* Si(nPr)(OMe)3 adsorbed on TiN(111), with a full layer of NH in the places of the next N, coverage 0.68 per nm², intact: rev-vdW-DF2 (remark: not checked against measurements; an idealized termination) adsorption energy, defined as E(adsorbate/surface) − E(surface) − E(free adsorbate) -0.65 eV
* amorphous Al<sub>2</sub>O<sub>3</sub> network, one Ar atom, most stable location in one simulation box, center-to-nearest-atom distance in undisturbed glass: 2.48 Å, shortest contact: Ar···O 2.66 Å: r²SCAN+rVV10 (remark: not checked against measurements; a learned potential made the glass; bonds of the glass change; counted from a lower form of the glass) incorporation energy relative to the isolated gas species (negative if bound) 1.35 eV, vibrational zero-point contribution to the solution energy E<sub>sol</sub> 0.04 eV